DFT results

Formula & Case & Theory & Remark & Separation above the conduction band edge of the valley at 0.21 of the way from Γ to Z, undoped host [eV] & Change on doping of the conduction-band valley energy at 0.21 from Γ to Z relative to E$_{C}$ [eV] & R electron valley energy relative to the conduction band bottom in the undoped host [eV] & Doping-induced change in the separation of the R conduction valley from the CB minimum [eV] \\
\hline
P-4m2 phase of InAlP$_{2}$ with beryllium substituted for 6.25% of its aluminum atoms (6.8×10²⁰ dopants per cm³) & ordered alloy, periodic dopants in charge state q = 0, undoped lattice parameters from r2SCAN, w/o SOC & HSE06 on r²SCAN geometries & not checked against measurements & 0.135 & -0.013 & 0.323 & -0.034 \\